Crystal & Space group & Method & Result \\
\hline
Cu$_2$Si$_2$Sm & #139 & r²SCAN & crystallographic density D$_x$ 6.91 g/cc; energy above the convex hull of competing phases -88 meV/atom; density of states at the Fermi energy 0.24 per eV per atom \\
W2Os2Pt & Cmcm & GGA-PBEsol & crystallographic density D$_x$ 21.25 g/cc; density of states at the Fermi energy 0.52 per eV per atom \\